Calculated properties

1. hexagonal Bi₂GaZr₆ (P6̄2m, hexagonal): MS1 average DOS within approximately ±0.4 eV of the Fermi level 0.462 states/eV per atom
2. hexagonal PtHfGe (P6̄2m, hexagonal): r2SCAN-L (remark: doubtful: it includes the strain energy of another functional's geometry) formation enthalpy -0.81 eV atom⁻¹
3. monoclinic CoSi (P2₁/c, monoclinic), Ir at the Co position (Ir_Co), 1 in 16: DFT (PBEsol) average DOS within approximately ±0.4 eV of the Fermi level 0.242 states/eV per atom
4. SnTiO3 (P21/m), (010) surface, 3.7 Å film: DFT (PBEsol) electron affinity 3.28 eV